DFT results

GGA-PBEsol gives tantalum pentoxide in Cmmm (pressure: 4.5 GPa) a bulk modulus of 250 GPa.
HISS gives RuRhPt₄Al₆ in I4/mmm a density of states within about 0.4 eV of the Fermi level of 0.193 states/eV per atom.
r²SCAN+SOC predicts that BaInAl in I4/mmm has a formation energy of -0.32 eV/atom.
evGW0@r²SCAN gives GaO in Immm (at 4 GPa) a theoretical band gap of 4.09 eV.
In experiments on BAs (F-43m), the band gap is 1.82 eV (zincblende). HSE gives cubic boron arsenide a theoretical band gap of 1.86 eV.
r²SCAN gives Mg2Cd3S5 in R3m (at 0.5 GPa) a change in volume of -0.808 %.
r²SCANh gives ordered InSb₀.₅P₀.₅ in P-4m2 a theoretical band gap of 0.49 eV.
HSE gives KInSi2O6 in C2/c a theoretical band gap of 5.48 eV.